Simulation summary

ordered Al₀.₇₅Ga₀.₂₅Se, isolated sheet
functional: r²SCAN+D3(BJ)
remark: doubtful
EA: 3.60 eV